Calculated properties

At the HSE06 + spin-orbit coupling level, electron carriers in SrC2O4·H2O (P-1, #2) shows a largest ratio of power factor to scattering time at 300 K of 8.1 ×10¹⁰ W/(m K² s), a largest ratio of power factor to scattering time at 600 K of 10 ×10¹⁰ W/(m K² s) and a largest ratio of power factor to scattering time at 900 K of 9.1 ×10¹⁰ W/(m K² s).